Computed values

formula  case  theory  remark  result
gaseous YH(NHMe)2  name: hydridobis(methylamido)yttrium  CCSD(T)//ωB97X-D3(BJ)  not checked against measurements  vertical ionization energy 8.37 eV; adiabatic ionization energy 7.73 eV; adiabatic electron affinity 0.48 eV; anion vertical detachment energy 0.74 eV
gaseous Nb(SH)4  name: tetrakis(sulfanyl)niobium  B2GP-PLYP-D3(BJ)//ωB97X-D3(BJ)  not checked against measurements  vertical ionization energy 7.57 eV; adiabatic ionization energy 7.12 eV; vertical electron affinity 1.37 eV
gaseous AlMe3(OMe2)  name: (dimethyl ether)trimethylaluminium  r²SCAN-D4//ωB97X-D3(BJ)  not checked against measurements  vertical ionization energy 8.45 eV; adiabatic ionization energy 7.61 eV; adiabatic electron affinity (the anion is in loosely held pieces) 0.83 eV; anion vertical detachment energy (the anion is in loosely held pieces) 3.48 eV
gaseous RuI2  name: ruthenium diiodide  ωB97M-V//ωB97X-D3(BJ)  not checked against measurements; unsure, as CCSD(T) disagrees  vertical ionization energy 9.29 eV
gaseous Me2SO  name: dimethyl sulfoxide  B2GP-PLYP-D3(BJ)//ωB97X-D3(BJ)  -  vertical ionization energy 9.09 eV; adiabatic ionization energy 8.75 eV
gaseous Nb(NtBu)Br2  name: dibromo(tert-butylimido)niobium  B2GP-PLYP-D3(BJ)//ωB97X-D3(BJ)  not checked against measurements  vertical ionization energy 7.71 eV; adiabatic ionization energy 7.28 eV; vertical electron affinity 1.33 eV; adiabatic electron affinity 1.62 eV; anion vertical detachment energy 1.84 eV
gaseous RuCp(CO)2  name: dicarbonyl(cyclopentadienyl)ruthenium  PBE0-D3(BJ)//ωB97X-D3(BJ)  not checked against measurements  vertical ionization energy 7.25 eV; adiabatic ionization energy 6.94 eV; vertical electron affinity 1.28 eV; adiabatic electron affinity 1.77 eV; anion vertical detachment energy 2.22 eV
gaseous SnF4(CO)  name: carbonyltetrafluorotin  B2GP-PLYP-D3(BJ)//ωB97X-D3(BJ)  not checked against measurements  vertical ionization energy 14.37 eV; vertical electron affinity 0.99 eV; adiabatic electron affinity (the anion is in loosely held pieces) 2.31 eV; anion vertical detachment energy (the anion is in loosely held pieces) 4.09 eV
gaseous Ta(O)H  name: hydridooxotantalum  CCSD(T)//ωB97X-D3(BJ)  not checked against measurements; a ground state's spin is unsure  vertical ionization energy 7.70 eV; adiabatic ionization energy 7.64 eV
gaseous SnF4(AsH3)  name: (arsine)tetrafluorotin  r²SCAN-D4//ωB97X-D3(BJ)  not checked against measurements  vertical ionization energy 11.34 eV; adiabatic ionization energy (the cation is in loosely held pieces) 9.77 eV; vertical electron affinity 0.91 eV; adiabatic electron affinity (the anion is in loosely held pieces) 2.25 eV; anion vertical detachment energy (the anion is in loosely held pieces) 4.01 eV
gaseous SnH2  name: tin dihydride  ωB97M-V//ωB97X-D3(BJ)  not checked against measurements  vertical ionization energy 8.94 eV; adiabatic ionization energy (the cation is in loosely held pieces) 7.72 eV; vertical electron affinity 1.10 eV; adiabatic electron affinity 1.14 eV; anion vertical detachment energy 1.12 eV
gaseous HfCl4(PH3)  name: tetrachloro(phosphine)hafnium  r²SCAN-D4//ωB97X-D3(BJ)  not checked against measurements  vertical ionization energy 9.92 eV; adiabatic ionization energy 9.43 eV; vertical electron affinity 0.57 eV; adiabatic electron affinity 1.11 eV; anion vertical detachment energy 1.88 eV
gaseous RhCp(py)  name: (cyclopentadienyl)(pyridine)rhodium  r²SCAN-D4//ωB97X-D3(BJ)  not checked against measurements  vertical ionization energy 7.08 eV; adiabatic ionization energy (the cation is rearranged) 6.34 eV; adiabatic electron affinity (the anion is rearranged) 0.60 eV
gaseous W(O)Me  name: methyloxotungsten  CCSD(T)//ωB97X-D3(BJ)  not checked against measurements  vertical ionization energy 7.93 eV; adiabatic ionization energy 7.49 eV; vertical electron affinity 1.37 eV; adiabatic electron affinity 1.42 eV; anion vertical detachment energy 1.41 eV
gaseous CHFCl  name: chlorofluoromethyl radical  r²SCAN-D4//ωB97X-D3(BJ)  not checked against measurements  vertical ionization energy 9.28 eV; vertical electron affinity -0.19 eV; anion vertical detachment energy 2.04 eV
gaseous Ta(OEt)3  name: triethoxotantalum  ωB97M-V//ωB97X-D3(BJ)  not checked against measurements  vertical ionization energy 5.76 eV; adiabatic ionization energy 5.63 eV
gaseous TiCl(NMe2)  name: chloro(dimethylamido)titanium  PBE0-D3(BJ)//ωB97X-D3(BJ)  not checked against measurements  vertical ionization energy 6.84 eV; adiabatic ionization energy 6.68 eV; vertical electron affinity 0.47 eV
gaseous CoCl2(NHMe2)  name: dichloro(dimethylamine)cobalt  ωB97M-V//ωB97X-D3(BJ)  not checked against measurements  vertical ionization energy 9.42 eV; adiabatic ionization energy 9.12 eV; vertical electron affinity 1.24 eV; adiabatic electron affinity (the anion is in loosely held pieces) 1.54 eV; anion vertical detachment energy (the anion is in loosely held pieces) 2.97 eV
gaseous RhCp(CO)2  name: dicarbonyl(cyclopentadienyl)rhodium  ωB97M-V//ωB97X-D3(BJ)  not checked against measurements  vertical ionization energy 7.62 eV; adiabatic ionization energy 7.28 eV; adiabatic electron affinity 0.45 eV; anion vertical detachment energy 1.31 eV
gaseous SiH(NMe2)  name: (dimethylamido)hydridosilicon  r²SCAN-D4//ωB97X-D3(BJ)  not checked against measurements  vertical ionization energy 8.16 eV; adiabatic ionization energy 7.81 eV
gaseous Ba(OH)2  name: dihydroxobarium  r²SCAN-D4//ωB97X-D3(BJ)  not checked against measurements  vertical ionization energy 8.37 eV; adiabatic ionization energy 7.75 eV; vertical electron affinity 0.25 eV; adiabatic electron affinity 0.32 eV; anion vertical detachment energy 0.35 eV
gaseous SnCl(NH2)3  name: triamidochlorotin  CCSD(T)//ωB97X-D3(BJ)  not checked against measurements  vertical ionization energy 10.04 eV; adiabatic ionization energy 8.92 eV; adiabatic electron affinity 0.77 eV; anion vertical detachment energy 2.29 eV
gaseous SiCl3(dmp)  name: trichloro(3-dimethylaminopropyl)silane  PBE0-D3(BJ)//ωB97X-D3(BJ)  not checked against measurements  vertical ionization energy 8.42 eV; adiabatic ionization energy 7.54 eV; adiabatic electron affinity 0.41 eV; anion vertical detachment energy 2.26 eV
gaseous SiHClBrI  name: bromochloroiodosilane  ωB97M-V//ωB97X-D3(BJ)  -  vertical ionization energy 9.99 eV; adiabatic ionization energy 9.72 eV